formula  space group  theory  result
BiMg2O6P  Cmcm  r²SCAN  Bi 6s orbital occupancy per atom 1.7; normalized first moment of the occupied Bi 6s projected density of states about the VBM -7.75 eV; Bi 6p orbital occupancy per atom 1.4; normalized first moment of the occupied Bi 6p projected density of states about the VBM -2.80 eV; P 3p orbital occupancy per atom 1.0; normalized first moment of the occupied P 3p projected density of states about the VBM -5.06 eV
Na2ZnU2(C2O4)6·4H2O  P-1  r2SCAN+U  Zn 3d orbital occupancy per atom 10; normalized first moment of the occupied Zn 3d projected density of states about the VBM -4.69 eV; U 6d orbital occupancy per atom 1.4; normalized first moment of the occupied U 6d projected density of states about the VBM -5.69 eV; U 5f orbital occupancy per atom 2.6; normalized first moment of the occupied U 5f projected density of states about the VBM -0.68 eV
In12Ga6Bi  P-1  r²SCAN  In 5s orbital occupancy per atom 1.2; centre of gravity of the occupied In 5s states with respect to the Fermi energy -4.87 eV; In 5p orbital occupancy per atom 1.7; centre of gravity of the occupied In 5p states with respect to the Fermi energy -3.50 eV; Ga 4s orbital occupancy per atom 1.2; centre of gravity of the occupied Ga 4s states with respect to the Fermi energy -6.00 eV
Be2NpI8  C2/m  r2SCAN+rVV10  Np 6d orbital occupancy per atom 2.2; Np 5f orbital occupancy per atom 4.0; normalized first moment of the occupied Np 5f projected density of states about the VBM -1.21 eV; I 5p orbital occupancy per atom 5.1; normalized first moment of the occupied I 5p projected density of states about the VBM -1.79 eV
Remeika phase Ir4Nd3Sn13  Pm-3n  r²SCAN  Sn 5p orbital occupancy per atom 2.5; centre of gravity of the occupied Sn 5p states with respect to the Fermi energy -3.38 eV
KNi3(PO4)(P2O7)  P21/c  r2SCAN+U  O 2p orbital occupancy per atom 5.1; normalized first moment of the occupied O 2p projected density of states about the VBM -3.33 eV
CSc20Si12  P2/m  r²SCAN  Sc 3d orbital occupancy per atom 1.8; centre of gravity of the occupied Sc 3d states with respect to the Fermi energy -1.79 eV; Si 3p orbital occupancy per atom 3.4; centre of gravity of the occupied Si 3p states with respect to the Fermi energy -2.36 eV; C 2p orbital occupancy per atom 3.4; centre of gravity of the occupied C 2p states with respect to the Fermi energy -2.45 eV
Bi6GeSe10  R-3m  r2SCAN+rVV10  Se 4p orbital occupancy per atom 4.5; normalized first moment of the occupied Se 4p projected density of states about the VBM -2.52 eV
GeMoSi  P4/nmm  r²SCAN  Mo 4d orbital occupancy per atom 5.5; centre of gravity of the occupied Mo 4d states with respect to the Fermi energy -2.74 eV; Ge 4s orbital occupancy per atom 1.3; centre of gravity of the occupied Ge 4s states with respect to the Fermi energy -8.62 eV; Ge 4p orbital occupancy per atom 2.6; centre of gravity of the occupied Ge 4p states with respect to the Fermi energy -3.34 eV
S3Ta  P2_1/m  r2SCAN+rVV10  Ta 5d orbital occupancy per atom 3.7; S 3p orbital occupancy per atom 4.4; normalized first moment of the occupied S 3p projected density of states about the VBM -3.46 eV
EuI6Sr2  C2/m  r2SCAN+rVV10  Eu 5d orbital occupancy per atom 1.3; Eu 4f orbital occupancy per atom 7.0; normalized first moment of the occupied Eu 4f projected density of states about the VBM -0.07 eV; I 5p orbital occupancy per atom 5.6; normalized first moment of the occupied I 5p projected density of states about the VBM -3.71 eV
B2InRh5Sr2  P4/mbm  r²SCAN  B 2p orbital occupancy per atom 2.4; centre of gravity of the occupied B 2p states with respect to the Fermi energy -3.90 eV
AgScHfS4  Imma  r²SCAN  Ag 4d orbital occupancy per atom 9.8; normalized first moment of the occupied Ag 4d projected density of states about the VBM -3.13 eV; Sc 3d orbital occupancy per atom 1.6; Hf 5d orbital occupancy per atom 2.5; S 3p orbital occupancy per atom 4.8; normalized first moment of the occupied S 3p projected density of states about the VBM -2.92 eV
AlCo4Ge3  R3  r²SCAN  Ge 4p orbital occupancy per atom 2.9; centre of gravity of the occupied Ge 4p states with respect to the Fermi energy -4.95 eV
GaHf2Rh3  P-3m1  r²SCAN  Ga 4p orbital occupancy per atom 2.3; centre of gravity of the occupied Ga 4p states with respect to the Fermi energy -3.93 eV
AsCdPSn  I2_12_12_1  r2SCAN+rVV10  Cd 4d orbital occupancy per atom 10; normalized first moment of the occupied Cd 4d projected density of states about the VBM -8.46 eV; Sn 5s orbital occupancy per atom 1.3; normalized first moment of the occupied Sn 5s projected density of states about the VBM -8.24 eV; Sn 5p orbital occupancy per atom 2.2; As 4s orbital occupancy per atom 1.7
CuRbTe3U  Cmcm  r2SCAN+rVV10  Rb 4p orbital occupancy per atom 6.0; normalized first moment of the occupied Rb 4p projected density of states about the VBM -11.30 eV; Cu 3d orbital occupancy per atom 9.8; normalized first moment of the occupied Cu 3d projected density of states about the VBM -2.15 eV; U 6d orbital occupancy per atom 2.5; U 5f orbital occupancy per atom 3.0
As2Ca2P3Pd6  I4/mmm  r²SCAN  P 3p orbital occupancy per atom 3.8; centre of gravity of the occupied P 3p states with respect to the Fermi energy -4.63 eV
In4Pd5Zn  P4/mmm  r²SCAN  Pd 4d orbital occupancy per atom 9.4; centre of gravity of the occupied Pd 4d states with respect to the Fermi energy -3.32 eV; Zn 3d orbital occupancy per atom 10; centre of gravity of the occupied Zn 3d states with respect to the Fermi energy -7.45 eV; In 5s orbital occupancy per atom 1.0; centre of gravity of the occupied In 5s states with respect to the Fermi energy -6.82 eV
O2Si  Pmma  r²SCAN  Si 3p orbital occupancy per atom 0.9; normalized first moment of the occupied Si 3p projected density of states about the VBM -4.79 eV; O 2p orbital occupancy per atom 5.2; normalized first moment of the occupied O 2p projected density of states about the VBM -2.91 eV
Sr2Ag3Ga  Pmm2  r²SCAN  Ag 4d orbital occupancy per atom 9.9; centre of gravity of the occupied Ag 4d states with respect to the Fermi energy -5.00 eV; Ga 4s orbital occupancy per atom 1.6; centre of gravity of the occupied Ga 4s states with respect to the Fermi energy -6.07 eV; Ga 4p orbital occupancy per atom 2.9; centre of gravity of the occupied Ga 4p states with respect to the Fermi energy -1.68 eV
CFe2Ge2Sc2  C2/m  r²SCAN  Sc 3d orbital occupancy per atom 1.9; centre of gravity of the occupied Sc 3d states with respect to the Fermi energy -2.42 eV; Fe 3d orbital occupancy per atom 6.7; centre of gravity of the occupied Fe 3d states with respect to the Fermi energy -2.86 eV; Ge 4s orbital occupancy per atom 1.4; centre of gravity of the occupied Ge 4s states with respect to the Fermi energy -9.30 eV
Ag4Ba2GaZn3  P-4m2  r²SCAN  Ba 5p orbital occupancy per atom 6.0; centre of gravity of the occupied Ba 5p states with respect to the Fermi energy -13.83 eV; Ag 4d orbital occupancy per atom 9.9; centre of gravity of the occupied Ag 4d states with respect to the Fermi energy -5.09 eV; Zn 3d orbital occupancy per atom 10; centre of gravity of the occupied Zn 3d states with respect to the Fermi energy -7.49 eV
FeGa2Zr8  C2/m  r²SCAN  Ga 4p orbital occupancy per atom 2.5; centre of gravity of the occupied Ga 4p states with respect to the Fermi energy -2.15 eV